- F₃LiSn (space group R3m): the Bethe-Salpeter equation for an X-ray absorption spectrum (on r²SCAN's bands) BSE absorption cross-section at the first F K-edge peak 1.30 Mb
- O₁₃Ti₁₀ (space group C2/m): r2SCAN formation enthalpy -3.0 eV per atom
- (100)-oriented AlNbPd₂ surface (space group Fm3̄m): r2SCAN surface energy σ 1.9 J/m²
- Co₇Ni₃ (space group Amm2): PBEsol net magnetic moment μ 1.3 μB/atom
- sulvanite Cu₃NbSe₄: r²SCAN+rVV10 phononic thermal conductivity κph parallel to the crystallographic a axis at 300 K from the BTE at the r2SCAN level 6.07 W/m-K, lattice thermal conductivity along the b axis at 300 K (BTE, r2SCAN) 6.07 W/m-K, r2SCAN BTE lattice thermal conductivity along c at 300 K 6.07 W/m-K, phonon mean-free-path at a normalised accumulated thermal conductivity of 0.5 at 300 K (Peierls–Boltzmann equation, r²SCAN) 136.3 nm, isotopically pure average lattice thermal conductivity at 300 K (r2SCAN, BTE) 6.16 W/m-K, four-phonon scattering fraction for heat-carrying modes at 300 K from the Boltzmann transport equation with r2SCAN 10.5 %
- Zr2N (space group P-31m), (11-21) surface: r2SCAN work function φ 3.7 eV
- Ti3PN (space group Cmcm): r2SCAN K0 202 GPa
- BaCuScTe3 (space group Cmcm): r2SCAN ρ 5.88 g/cm3, decomposition energy (negative if stable) -23 meV atom⁻¹, cohesive energy 4.16 eV per atom